{"compound": "near-interface Cu_Ga in an a-Al2O3/a-InGa3Zn2O8 stack", "system": "0.4 Å into the amorphous InGa3Zn2O8 from interface 1, at a site bonded to 4 O", "method": "HISS", "remark": "one site in one model; shallow levels aren't counted; includes a wider rearrangement of the stack; a broken-symmetry spin state; its depth differs with its charge", "stable charge state q at E_F = E_V (amorphous InGa3Zn2O8) [e]": 4, "q at E_F = E_CBM of amorphous InGa3Zn2O8 [e]": -2}
{"compound": "V_O–N complex near the a-HfO2/a-InGa3Zn2O8 interface", "system": "1.4 Å into the amorphous InGa3Zn2O8 from interface 1", "method": "HISS", "remark": "one site in one model; shallow levels aren't counted; the passivant doesn't stay bonded at the defect; the defect moves or rebonds away from this site; a nearby site is lower; a lower state of another sort isn't counted; includes a wider rearrangement of the stack; a more oxidized form may be more stable; its depth differs with its charge", "stable charge state q at E_F = E_V (amorphous InGa3Zn2O8) [e]": 5, "q at E_F = E_CBM of amorphous InGa3Zn2O8 [e]": -1}